Computed values

the gas-phase reaction LaCl2(NH2) → LaCl2 + NH2 was studied in PBE0-D3(BJ) (remark: not checked against measurements), where its bond dissociation enthalpy at 298 K equals 406.7 kJ/mol and its reaction entropy at 298 K and 1 bar equals 145 J/(mol K).
Within PBEsol on HSE06 geometries, a N dopant on an O site adjacent to a Si dopant on a Hf site in monoclinic HfO2 (space group #14) (charge +2, spin 1/2, on the O site with 3 Hf at a mean 2.08 Å, about C1 symmetry, nucleus: O with 3 Hf at 2.04 to 2.12 Å, 2.61 Å from the atom with the most spin) is found to have an isotropic ¹⁷O hyperfine coupling a of -14.2 MHz, an axial ¹⁷O hyperfine coupling b (A∥ = a + 2b) of -4.21 MHz, a quadrupole coupling eQVzz/h of ¹⁷O of -0.93 MHz and a net spin on the atom (in its Voronoi cell) of 0.029 electrons.
Within hybrid DFT (HSE06), interstitial Ta in β-Si3N4 (space group P63/m) (charge -2, spin 1/2, about C1 symmetry, nucleus: N with 3 Si at 1.70 to 1.82 Å, 3.25 Å from the atom with the most spin) (remark: a lower, rearranged state exists) is found to have an isotropic ¹⁴N hyperfine coupling a of 4.68 MHz, an axial ¹⁴N hyperfine coupling b (A∥ = a + 2b) of 0.83 MHz, a quadrupole coupling eQVzz/h of ¹⁴N of -2.08 MHz, a field-gradient asymmetry η of 0.19, a net spin on the atom (in its Voronoi cell) of 0.026 electrons and a net s spin on the atom (in its PAW sphere) of 0.002 electrons.
Within HSE06 on r²SCAN geometries, an O atom (bonded to 3 In and 1 Zn; 3.07 Å from the defect) at an O vacancy holding one H (charge +1; as H on metal; the missing O was bonded to 4 In; nearest metals In at 2.0 Å, In at 2.3 Å, In at 2.6 Å, In at 2.7 Å and Ga at 3.4 Å) in amorphous In-Ga-Zn oxide (In:Ga:Zn = 10:1:1) (remark: such values missed their lab check; a learned potential made the glass) is found to have a quadrupole coupling C_Q of ¹⁷O of 3.79 MHz.